Computed values

| Compound | Space group | Theory | Magnetic moment [μB/atom] |
|---|---|---|---|
| trigonal Zr₃TaC₃Bi₂ | No. 156 | r²SCAN | 0.00 |